Computed values

Calculations on CaMn2NAs [Cmcm] with hybrid DFT (HSE06) (remark: not the ground state) yield a highest spin moment of any atom of 3.272 μB.
With hybrid DFT (HSE06), we obtain for cubic AlRuBa2O6 [Fm-3m] (remark: not the ground state) a highest spin moment of any atom of 1.768 μB.
With vdW-DF2, we obtain for triclinic HfMnF6 [P-1] a highest spin moment of any atom of 4.572 μB.
With LDA (VWN), we obtain for rhombohedral FeInLa2O6 [R-3] (remark: not the ground state) a highest spin moment of any atom of 3.901 μB.